Calculated properties

compound	space group	case	theory	remark	result
InAl₂BN₄	#111	-	MS-PBEl	-	calculated largest gap near EF 2.278 eV; calculated energy separation between the highest filled and lowest empty states 2.278 eV
MgSc₂Au₄Al	#166	Li_Mg, 1 in 4	PBEsol	-	near-Fermi-level density of states (DOS, window half-width ≈ 0.4 eV) 0.455 states/eV per atom
V5O12	P1	neutral O vacancy (site 8 of 12), 34-atom cell	r2SCAN0	-	calculated largest gap near EF 3.284 eV; calculated energy separation between the highest filled and lowest empty states 3.284 eV; net μ_spin per cell 4 μ_B; highest spin magnetic moment among all atomic sites 0.821 μ_B
Ca2VMnO7	Cm	neutral O vacancy (site 4 of 5), 33-atom cell	r2SCAN	-	net μ_spin per cell 8 μ_B; highest spin magnetic moment among all atomic sites 2.363 μ_B
L11 PtCu	#166	In_Pt, 1 in 16	MS0	-	near-Fermi-level density of states (DOS, window half-width ≈ 0.4 eV) 0.519 states/eV per atom
WNi₃Zn₂	#123	-	vdW-DF-cx	-	near-Fermi-level density of states (DOS, window half-width ≈ 0.2 eV) 0.562 states/eV per atom
TaSi₂C₃	#8	Hf_Ta (site 2 of 2), 1 in 6	r2SCAN+SOC	-	near-Fermi-level density of states (DOS, window half-width ≈ 0.4 eV) 0.214 states/eV per atom
Bi3SbS6	Cmc21	-	HSE06	-	calculated VBM–CBM gap 1.9 eV
Y₃PtGa₃Sn₂	#189	(10-10) facet, 18.8 Å film	PBEsol	-	near-Fermi-level density of states (DOS, window half-width ≈ 0.2 eV) 0.402 states/eV per atom
Ni₂Cu₂Al₃	#160	(11-20) facet, 6.7 Å film	PBEsol	-	surface energy per unit area 1.5 J m⁻²
nickel chloride	#186	2D slab, 1 layer	rVV10	-	total magnetic moment per atom 0.7 Bohr magnetons per atom
Pd₂AgCu₃	#123	(101) facet, 11.4 Å film	HSE06	-	calculated VBM–CBM gap 0.0 eV
Hf₃Co₂Ga₄	#174	-	r2SCAN+rVV10	-	near-Fermi-level density of states (DOS, window half-width ≈ 0.4 eV) 0.461 states/eV per atom
AlSbSe4	C2/m	neutral Se vacancy (next to 2 Al and 1 Sb), 36-atom cell	rVV10	-	mean radial displacement of the defect's first coordination shell (positive outward) 0.250 Å; maximum host-atom displacement 0.313 Å
La₉ScSn₂	#123	neutral Laᵢ, 24-atom cell	HSE06	-	near-Fermi-level density of states (DOS, window half-width ≈ 0.4 eV) 0.877 states/eV per atom
Hf₂SnSSe₅	#8	2D slab, 2 layers	HSE06+D3	-	cleavage energy Ecl 0.2 J m⁻²
Na₂HSI	#11	P_S, 1 in 8	LDA	-	net μ_spin per cell 1.006 μ_B
TaFeSi	#62	(100) facet, 9.2 Å film	PBEsol+DMFT	doubtful: the result may owe much to the strain of another method's geometry	largest lasting magnetic moment of any d shell in the paramagnetic regime 1.048 μ_B; largest equal-time local magnetic moment of any d shell 1.991 μ_B; quasiparticle mass enhancement 1.642
HfFe4Ge6	I-42m	-	HISS	-	calculated smallest valence-to-conduction band gap at the same k-point 1.080 eV
Al₂TaNbO₈	#8	Sn_Al (site 1 of 2), 1 in 8	r2SCAN	-	calculated largest gap near EF 4.106 eV; calculated energy separation between the highest filled and lowest empty states 0.000 eV
SrYCuSTe2	Cmcm	-	MVS	-	CBM effective mass 0.45 m_e
InAl₃As₂Sb₂	#35	neutral Sb_In, 32-atom cell	r2SCAN	-	mean radial displacement of the defect's first coordination shell (positive outward) 0.120 Å; maximum host-atom displacement 0.276 Å
HfTi₅V₂N₄	#6	neutral Vac_Ti (site 3 of 5), 36-atom cell, from the pure elements	SCAN+rVV10	doubtful: it includes the strain energy of another functional's geometry	defect formation enthalpy ΔHf 3.9 eV
Sr2Ag2ZrS5	C2/m	(010) surface, 5.8 Å film	HSE06	-	calculated smallest valence-to-conduction band gap at the same k-point 1.046 eV
Fe₂Pt₅Ni₃	#123	(110) facet, 7.6 Å film	PET-OMat-S (machine-learned potential)	-	surface energy per unit area 2.1 J m⁻²
InGa2PAs2	Cm	neutral P-on-As antisite (next to 3 Ga and 1 In), 36-atom cell	r2SCAN	-	mean radial displacement of the defect's first coordination shell (positive outward) -0.062 Å; maximum host-atom displacement 0.066 Å
NaYTl₂Cl₆	#148	-	PBEsol	-	calculated VBM–CBM gap 4.0 eV
Ti₂GaN	#160	(11-20) facet, 5.9 Å film	BEEF-vdW	-	near-Fermi-level density of states (DOS, window half-width ≈ 0.2 eV) 0.743 states/eV per atom
In₂Au₄SbBi	#139	neutral V_In, 32-atom cell	PBEsol	doubtful: it relaxed to a cell whose proportions differ from the given one's by over 8%	near-Fermi-level density of states (DOS, window half-width ≈ 0.4 eV) 0.426 states/eV per atom
strontium disilicide	#166	-	OFR2	-	near-Fermi-level density of states (DOS, window half-width ≈ 0.4 eV) 0.178 states/eV per atom
MgCuP	#189	(10-10) facet, 21.7 Å film	HSE06	doubtful: it includes the strain energy of another functional's geometry	surface energy per unit area 1.1 J m⁻²
Cd₄Hg₂SeTe₅	#156	neutral Te_Hg (next to 1 Se and 3 Te), 36-atom cell, from the pure elements	PET-MAD-S 1.6 (machine-learned potential)	-	defect formation enthalpy ΔHf 1.7 eV